Compound  System  Method  Remark  Result
pristine Si–O bond near the a-SiO2/a-InGaZnO4 interface (structural model 2)  2.1 Å into the amorphous SiO2 from interface 1, total charge 0, reaction: Si-O + H2 → Si-H + H-O  r²SCAN  one path at one site in one model; may include a change elsewhere in the stack; the reactants have a lower arrangement; not checked against measurements  energy barrier from the initial state to the transition state 2.49 eV; total-energy change from initial to final state 1.53 eV
near-interface Si dangling bond with three O neighbours in SiO2 on the polar 4H-SiC surfaces  4.6 Å into the amorphous SiO2 from interface 1, the Si face, (0001), of 4H-SiC against SiO2, total charge 0, reaction: Si• + H2O → Si-OH + H  LC-ωPBE  one path at one site in one model; a higher saddle may be missing; not checked against measurements  energy barrier from the initial state to the transition state 1.09 eV; E_a,rev 1.64 eV
near-interface Si dangling bond (back bonds: 2 N, 1 O) in Si4O5N2 on Si(001)  1.9 Å into the amorphous Si4O5N2 from interface 1, total charge 0, reaction: Si• + HF → Si-F + H  LC-ωPBE  one path at one site in one model; the bonds that change differ from those named; the released atom ends up bonded, not free; may include a change elsewhere in the stack; not checked against measurements  energy barrier from the initial state to the transition state 1.05 eV
a Ge dangling bond (backed by two Si and one Ge) near the interface of SiO2 on relaxed Si0.5Ge0.5(001)  0.5 Å into the Si0.5Ge0.5 from interface 2, total charge 0, reaction: Ge• + H2 → Ge-H + H  LC-ωPBE  one path at one site in one model; the released atom ends up bonded, not free; the reactants have a lower arrangement; the same calculation in HSE06 missed its lab check  energy barrier from the initial state to the transition state 0.57 eV; total-energy change from initial to final state -0.91 eV